DFT results

compound	symmetry	system	functional	result	observed
monoclinic SiO₂	#15	-	HSE06 hybrid DFT	theoretical band gap 7.47 eV	SiO2 (phase not stated): band gap = 9.0 eV (300 K)
trigonal Ga₃PAs₂	#156	on the lattice of Al3PAs2	MACE-MPA-0 (machine-learned potential)	G_VRH 38.83 GPa; E_VRH 99.46 GPa; C11 134.0 GPa; C12 50.26 GPa; C13 42.32 GPa; C33 142.7 GPa	-